crystal & symmetry & theory & result \\
\hline
tetragonal GaNi$_{5}$Si & P4/mmm, no. 123 & r2SCAN & C11 272 GPa; C12 138 GPa; C13 179 GPa; C33 232 GPa; C44 115 GPa; C66 91.8 GPa \\
GdY3(PO4)4 & Cm & r2SCAN & C44 49.2 GPa; C55 111 GPa; C66 41.5 GPa; C15 19.4 GPa; C25 34.0 GPa; C35 29.4 GPa \\